Simulation summary

Within SCAN+rVV10, In3Ga2P5 (P4/mmm) (remark: doubtful: it includes the strain energy of another functional's geometry) is found to have a formation energy of 0.11 eV/atom.

Within HSE06, AuPbTeF (P4/nmm, #129) (at the lattice parameters of AgPbTeF) is found to have a computed smallest direct gap of 1.595 eV.